Compound, Case, Functional, Remark, Result
gas-phase formation of ScHCl2 and SiHCl3 from ScCl3 and SiH2Cl2 via ligand exchange, -, ωB97M-V//ωB97X-D3(BJ), not checked against measurements, "enthalpy change of the reaction at 298 K 119.6 kJ/mol; reaction Gibbs free energy (T = 100 °C, p = 1 bar) 116.8 kJ/mol; reaction Gibbs free energy (T = 200 °C, p = 1 bar) 115.5 kJ/mol; reaction Gibbs free energy (T = 300 °C, p = 1 bar) 113.9 kJ/mol; reaction Gibbs free energy (T = 400 °C, p = 1 bar) 112.3 kJ/mol"
gas-phase reaction SiClF3 → SiF3 + Cl, -, CCSD(T)//PBE0-D3(BJ), -, reaction enthalpy ΔrH at T = 298 K 488.2 kJ/mol
gas-phase proton-transfer reaction SiH(CH3)3 + N2H4 → Si(CH3)3(NHNH2) + H2, -, PBE0-D3(BJ)//ωB97X-D3(BJ), -, enthalpy change of the reaction at 298 K -44.8 kJ/mol
the gas-phase reaction Al(Me-amd)(C2H5)2 → Al(C2H5)2 + Me-amd, "Me-amd: N,N'-dimethylacetamidinate", optB88-vdW//PBE0-D3(BJ), not checked against measurements, reaction enthalpy ΔrH at T = 298 K 473.9 kJ/mol
gas-phase reaction InMe2(NHtBu) → InMe2(NH2) + Me2C=CH2, -, r2SCAN-D4//PBE0-D3(BJ), not checked against measurements, reaction enthalpy ΔHr at T = 298 K 62.1 kJ/mol
gas-phase oxidative addition Ru(chd)(CO)2 + H2O → RuH(chd)(OH)(CO)2, "chd: 1,3-cyclohexadiene", PBE0-D3(BJ)//ωB97X-D3(BJ) (ωB97X-V for some structures), "the same calculation in ωB97M-V missed its lab check on transition metals' reaction enthalpies; a species has a lower, rearranged form", enthalpy change of the reaction at 298 K 12.1 kJ/mol
gas-phase reaction Ta(OMe)5 + H2O → Ta(OH)(OMe)4 + MeOH, -, ωB97M(2)//PBE0-D3(BJ), not checked against measurements, reaction enthalpy ΔHr at T = 298 K 7.5 kJ/mol
gas-phase reaction SiMe2(OMe)2 → SiHMe2(OMe) + HCHO, -, ωB97M-V//PBE0-D3(BJ), not checked against measurements, reaction enthalpy ΔHr at T = 298 K 205.9 kJ/mol; G(products) − G(reactants) at 298 K and 1 bar 158 kJ/mol; G(products) − G(reactants) at 500 K and 1 bar 123 kJ/mol; G(products) − G(reactants) at 700 K and 1 bar 89 kJ/mol